Within r2SCAN meta-GGA, Zn on In's site next to a vacancy of In in bixbyite In2O3 [Ia-3] (on the In site with 6 O neighbours at a mean 2.18 Å and the In site with 6 O neighbours at a mean 2.19 Å, net spin 4 μB at charge +2 and 3 μB at charge +1) (remark: the same atoms are lower as another defect; the spin is unsure; one charge would lose its carrier to a band; the host also self-traps holes; from an extrapolated curve; such barriers missed their lab check, and real ones can be far lower) is found to have a Marcus capture barrier (hole capture at charge +1) of 0.18 eV.
Substitutional antimony on the zirconium site (SbZr) in baddeleyite (O₂Zr) (total spin moment of 0 μB in the +1 charge state and 1 μB in the 0 charge state) was studied in r2SCAN meta-GGA (remark: one charge is never the lowest (negative U); such barriers missed their lab check, and real ones can be far lower), where its Marcus capture barrier (electron capture at charge +1) equals 0.00 eV.
Within HISS, substitutional antimony on the lanthanum site (SbLa) in hexagonal La₂O₃ (N↑ − N↓ equivalent to 0 μB at q = +2 and 1 μB at q = +1, higher-lying local minimum at q = +2) (remark: one charge is never the lowest (negative U); such barriers missed their lab check, and real ones can be far lower) is found to have a Marcus capture barrier (electron capture at charge +2) of 0.43 eV.
Within HSE06 hybrid DFT, the sulfur–tin complex (SO–SnSi) in α-quartz O₂Si [#154] (N↑ − N↓ equivalent to 0 μB at q = +2 and 1 μB at q = +1, higher-lying local minimum at q = +2) (remark: it has rearranged away from the named sites; one charge is never the lowest (negative U); one vibration describes it poorly; from an extrapolated curve; such barriers missed their lab check, and real ones can be far lower) is found to have a Marcus capture barrier (hole capture at charge +1) of 0.49 eV.
Within r2SCAN meta-GGA, substitutional iridium on the titanium site (IrTi) in rutile O₂Ti (total spin moment of 2 μB in the +3 charge state and 3 μB in the +2 charge state) (remark: the spin is unsure; the carrier changes its orbital on the way; depends on the cell's size; from an extrapolated curve; such barriers missed their lab check, and real ones can be far lower) is found to have a Marcus capture barrier (electron capture at charge +3) of 1.27 eV.
Within HISS, the magnesium–vacancy complex (MgZn–VO) in OZn (total spin moment of 1 μB in the +1 charge state and 0 μB in the 0 charge state) (remark: one charge is never the lowest (negative U); the pair isn't bound at some charges; such barriers missed their lab check, and real ones can be far lower) is found to have a Marcus capture barrier (electron capture at charge +1) of 0.00 eV, a classical capture barrier from the configuration-coordinate curves (hole capture at charge 0) of 0.19 eV and a Marcus capture barrier (hole capture at charge 0) of 0.17 eV.
The calcium–vacancy complex (CaGa–VO) in monoclinic Ga₂O₃ (4 O around the Ga site (mean 1.84 Å) and 3 Ga around the O site (mean 1.91 Å), M = 2 μ_B for charge +3, 1 μ_B for charge +2) was studied in HSE06 hybrid DFT (remark: the carrier changes its orbital on the way; the host also self-traps holes; from an extrapolated curve; such barriers missed their lab check, and real ones can be far lower), where its Marcus capture barrier (hole capture at charge +2) equals 0.17 eV.
Within r2SCAN meta-GGA, substitutional antimony on the cadmium site (SbCd) in CdTe (total spin moment of 0 μB in the +1 charge state and 1 μB in the 0 charge state) (remark: one vibration describes it poorly; from an extrapolated curve; such barriers missed their lab check, and real ones can be far lower) is found to have a Marcus capture barrier (electron capture at charge +1) of 0.14 eV.
The silicon–vacancy complex (SiHf–VO) in HfO₄Zr [#7] (on the O sublattice with 2 Hf and 1 Zr neighbours, average bond length 2.11 Å, total magnetization 0 μB for q = +2 and 1 μB for q = +1) was studied in HISS (remark: one charge is never the lowest (negative U); the host also self-traps holes; such barriers missed their lab check, and real ones can be far lower), where its Marcus capture barrier (hole capture at charge +1) equals 2.31 eV.
Within HSE06 hybrid DFT, the nitrogen interstitial (Nᵢ) in diamond (C) (total spin moment of 0 μB in the +1 charge state and 1 μB in the 0 charge state) (remark: other motions may carry the capture; such barriers missed their lab check, and real ones can be far lower) is found to have a Marcus capture barrier (hole capture at charge 0) of 0.61 eV.
Within r2SCAN meta-GGA, C on As's site next to a vacancy of As in zinc-blende GaAs [F-43m] (net spin 1 μB at charge +1 and 0 μB at charge 0) (remark: one charge is never the lowest (negative U); one vibration describes it poorly; one charge would lose its carrier to a band; from an extrapolated curve; such barriers missed their lab check, and real ones can be far lower) is found to have a Marcus capture barrier (electron capture at charge +1) of 0.09 eV and a Marcus capture barrier (hole capture at charge 0) of 0.22 eV.
Within DD-r2SCAN, S on C's site next to interstitial C in 4H-SiC [P63mc] (on the hexagonal site of C, net spin 1 μB at charge +1 and 0 μB at charge 0, in a metastable form at charge +1) (remark: it has rearranged away from the named sites; other motions may carry the capture; one vibration describes it poorly; such barriers missed their lab check, and real ones can be far lower) is found to have a Marcus capture barrier (electron capture at charge +1) of 0.73 eV.
The beryllium–vacancy complex (BeGa–VGa) in GaN (total spin moment of 2 μB in the -2 charge state and 1 μB in the -3 charge state) was studied in r2SCAN meta-GGA (remark: the pair isn't bound at some charges; such barriers missed their lab check, and real ones can be far lower), where its Marcus capture barrier (electron capture at charge -2) equals 0.05 eV.
Within r2SCAN meta-GGA, substitutional vanadium on the titanium site in tetragonal O₃SrTi [#140] (total spin moment of 0 μB in the +1 charge state and 1 μB in the 0 charge state) (remark: the carrier changes its orbital on the way; depends on the cell's size; may include a distortion of the host itself; such barriers missed their lab check, and real ones can be far lower) is found to have a Marcus capture barrier (electron capture at charge +1) of 0.02 eV, a classical capture barrier from the configuration-coordinate curves (hole capture at charge 0) of 0.23 eV and a Marcus capture barrier (hole capture at charge 0) of 0.18 eV.
A vacancy of In next to interstitial H in InGaZnO4 [P2/m] (with its cations ordered, on the In site with 6 O neighbours at a mean 2.19 Å, net spin 2 μB at charge +2 and 1 μB at charge +1) was studied in HISS (remark: the same atoms are lower as another defect; one vibration describes it poorly; other motions may carry the capture; from an extrapolated curve; such barriers missed their lab check, and real ones can be far lower), where its Marcus capture barrier (electron capture at charge +2) equals 0.07 eV.
The oxygen self-interstitial (Oᵢ) in cubic O₃Y₂ (total spin moment of 1 μB in the +1 charge state and 0 μB in the 0 charge state) was studied in DD-r2SCAN (remark: from an extrapolated curve; such barriers missed their lab check, and real ones can be far lower), where its Marcus capture barrier (electron capture at charge +1) equals 2.21 eV.